First-principles data

## Au2Cu2InSn3 (#156)
MACE-MPA-0 (machine-learned potential) results
remark: doubtful: the cell and its end members may not have kept one structure
alloy formation enthalpy from the P-3m1 parent compounds AuCuSn2 and AuCuIn2: -0.676 meV/atom